With r2SCAN+U, we obtain for MnF$_{4}$ (#2) (remark: the magnetic order is undecided) a net magnetic moment of 0.00 μB per atom. With r2SCAN+U, we obtain for Mg$_{4}$Mn$_{5}$(AsO$_{4}$)$_{6}$ (#82) (element: Mg) a mean binding energy of the Mg of 7.28 eV per atom, a mean voltage for removing all the Mg of 3.64 V, a swelling with the Mg, against the emptied crystal of 20.5 %, an energy above rivals with all the Mg removed of 128 meV per atom and a mean voltage of taking out all its Mg of 3.64 V. With r2SCAN, we obtain for KAg$_{2}$ZrF$_{8}$ (#2) a density of 4.40 g/cm³, a cohesive energy of 4.34 eV/atom and a states at Fermi level of 0.08 per eV per atom. Calculations on Cs$_{2}$Fe$_{2}$OCl$_{6}$ (#2) with r2SCAN+U+rVV10 yield a density of 2.97 g/cm³. Calculations on K$_{2}$Na$_{3}$TlO$_{4}$ (#11) with r2SCAN yield a formation energy of -1.33 eV per atom. Calculations on the (001) surface plane of Hf$_{2}$Ti$_{3}$Ni$_{2}$Os$_{3}$ (#51) (NSP calculation) with r2SCAN yield a surface energy of 1.77 J/m². Calculations on ZrCuSi$_{2}$ (#129) (compare: mixture) with PBEsol against the same mixture yield an energy in PBEsol above the mixture of its competing phases of 19 meV per atom. With PBE+U, we obtain for Ni$_{3}$O$_{4}$ (#65) a largest atomic moment of 1.69 μB, a magnetisation of 0.00 T and a lead of parallel spins over the best other order of -79 meV per magnetic atom.